Simulation summary

Calculations on gaseous TaMeCl2 (name: dichloro(methyl)tantalum) with r2SCAN-D4//ωB97X-D3(BJ) (remark: the singlet is spin-contaminated, so the true gap may differ much; a ground state's spin is unsure) yield a singlet energy relative to the triplet (without ZPE) of 0.01 eV. With B2GP-PLYP-D3(BJ)//ωB97X-D3(BJ), we obtain for gaseous Bi(vinyl) (name: vinylbismuth) (remark: the singlet is spin-contaminated, so the true gap is probably about twice this) a singlet energy relative to the triplet (without ZPE) of 0.30 eV. Calculations on gaseous SnF⁻ (triplet, anion of: tin monofluoride) with PBE0-D3(BJ)//ωB97X-D3(BJ) (remark: the singlet is spin-contaminated, so the true gap is probably about twice this) yield a singlet energy relative to the triplet (without ZPE) of 0.22 eV. With B2GP-PLYP-D3(BJ)//ωB97X-D3(BJ), we obtain for gaseous ZrClBr (name: bromochlorozirconium) (remark: the singlet is spin-contaminated, so the true gap is probably about twice this) a singlet energy relative to the triplet (without ZPE) of 0.15 eV. With B2GP-PLYP-D3(BJ)//ωB97X-D3(BJ), we obtain for gaseous TaMeCl⁻ (triplet, anion of: chloro(methyl)tantalum) (remark: the singlet is spin-contaminated, so the true gap is probably about twice this; a ground state's spin is unsure) a singlet energy relative to the triplet (without ZPE) of 0.22 eV. Calculations on gaseous RuMe3⁺ (triplet, cation of: trimethylruthenium) with PBE0-D3(BJ)//ωB97X-D3(BJ) (remark: the singlet is spin-contaminated, so the true gap is probably about twice this) yield a singlet energy relative to the triplet (without ZPE) of 0.37 eV. Calculations on gaseous VO(OH) (name: hydroxooxovanadium) with r2SCAN-D4//ωB97X-D3(BJ) (remark: the singlet is spin-contaminated, so the true gap is probably about twice this) yield a singlet energy relative to the triplet (without ZPE) of 0.19 eV. With ωB97M-V//ωB97X-D3(BJ), we obtain for gaseous Mo(OH)4 (name: tetrahydroxomolybdenum) (remark: the singlet is spin-contaminated, so the true gap may differ much) a singlet energy relative to the triplet (without ZPE) of 0.23 eV. Calculations on gaseous IrF2Cl (name: chlorodifluoroiridium) with B2GP-PLYP-D3(BJ)//ωB97X-D3(BJ) (remark: the singlet is spin-contaminated, so the true gap is probably about twice this) yield a singlet energy relative to the triplet (without ZPE) of 0.36 eV. With PBE0-D3(BJ)//ωB97X-D3(BJ), we obtain for gaseous Ti(OH)⁻ (triplet, anion of: hydroxotitanium) (remark: the singlet is spin-contaminated, so the true gap is probably about twice this) a singlet energy relative to the triplet (without ZPE) of 0.39 eV. Calculations on gaseous Ti(NH2)(NMe2) (name: amido(dimethylamido)titanium) with PBE0-D3(BJ)//ωB97X-D3(BJ) (remark: the singlet is spin-contaminated, so the true gap is probably about twice this; a structure keeps a stray imaginary mode) yield a singlet energy relative to the triplet (without ZPE) of 0.36 eV. Calculations on gaseous WH2F⁺ (triplet, cation of: fluorodihydridotungsten) with ωB97M-V//ωB97X-D3(BJ) (remark: the singlet is spin-contaminated, so the true gap is probably about twice this) yield a singlet energy relative to the triplet (without ZPE) of 0.35 eV. With PBE0-D3(BJ)//ωB97X-D3(BJ), we obtain for gaseous Sb(OMe) (name: methoxoantimony) (remark: the singlet is spin-contaminated, so the true gap is probably about twice this) a singlet energy relative to the triplet (without ZPE) of 0.27 eV. With B2GP-PLYP-D3(BJ)//ωB97X-D3(BJ), we obtain for gaseous PdO(OH)⁺ (triplet, cation of: hydroxooxopalladium) (remark: the singlet is spin-contaminated, so the true gap may differ much) a singlet energy relative to the triplet (without ZPE) of 0.28 eV. With ωB97M-V//ωB97X-D3(BJ), we obtain for gaseous MoOCl(OH) (name: chloro(hydroxo)oxomolybdenum) (remark: the singlet is spin-contaminated, so the true gap may differ much) a singlet energy relative to the triplet (without ZPE) of 0.22 eV. Calculations on gaseous RuOCl3⁺ (triplet, cation of: trichlorooxoruthenium) with PBE0-D3(BJ)//ωB97X-D3(BJ) (remark: the singlet is spin-contaminated, so the true gap is probably about twice this) yield a singlet energy relative to the triplet (without ZPE) of 0.20 eV. Calculations on gaseous Zn(NEtMe)⁺ (triplet, cation of: (ethylmethylamido)zinc) with B2GP-PLYP-D3(BJ)//ωB97X-D3(BJ) (remark: the singlet is spin-contaminated, so the true gap is probably about twice this; the ion is at best metastable) yield a singlet energy relative to the triplet (without ZPE) of 0.13 eV. Calculations on gaseous Sb(vinyl) (name: vinylantimony) with r2SCAN-D4//ωB97X-D3(BJ) (remark: the singlet is spin-contaminated, so the true gap is probably about twice this) yield a singlet energy relative to the triplet (without ZPE) of 0.26 eV. With r2SCAN-D4//ωB97X-D3(BJ), we obtain for gaseous Si(NC4H8)⁻ (triplet, anion of: (pyrrolidino)silicon) (remark: the singlet is spin-contaminated, so the true gap may differ much; a ground state's spin is unsure) a singlet energy relative to the triplet (without ZPE) of 0.13 eV. Calculations on gaseous WSF⁺ (triplet, cation of: fluorosulfidotungsten) with r2SCAN-D4//ωB97X-D3(BJ) (remark: the singlet is spin-contaminated, so the true gap is probably about twice this) yield a singlet energy relative to the triplet (without ZPE) of 0.23 eV. Calculations on gaseous Sb(OEt) (name: ethoxoantimony) with ωB97M-V//ωB97X-D3(BJ) (remark: the singlet is spin-contaminated, so the true gap is probably about twice this) yield a singlet energy relative to the triplet (without ZPE) of 0.22 eV. Calculations on gaseous RuCl(CO)⁻ (triplet, anion of: carbonylchlororuthenium) with PBE0-D3(BJ)//ωB97X-D3(BJ) (remark: the singlet is spin-contaminated, so the true gap is probably about twice this) yield a singlet energy relative to the triplet (without ZPE) of 0.35 eV. Calculations on gaseous MoO(Me-amd)⁻ (triplet, anion of: (N,N'-dimethylacetamidinato)oxomolybdenum) with ωB97M-V//ωB97X-D3(BJ) (remark: the singlet is spin-contaminated, so the true gap is probably about twice this; a ground state's spin is unsure) yield a singlet energy relative to the triplet (without ZPE) of 0.16 eV. With ωB97M-V//ωB97X-D3(BJ), we obtain for gaseous Nb(NtBu)⁺ (triplet, cation of: (tert-butylimido)niobium) (remark: the singlet is spin-contaminated, so the true gap is probably about twice this) a singlet energy relative to the triplet (without ZPE) of 0.35 eV.